First-principles data

We ran DFT-PBEsol on YSeF [P6_3mc] and found that its electron effective mass m* is 1.09 m0.
When CaO3 [Aea2] is calculated with DFT-r2SCAN, the electron effective mass m* is 1.41 m0.
We ran TASK on Mg2HgZn3Se6 [P3m1] and found that its electron effective mass m* is 0.20 m0.
We ran SCAN+rVV10 on ZnSiSe3 [R-3] and found that its electron effective mass m* is 0.12 m0.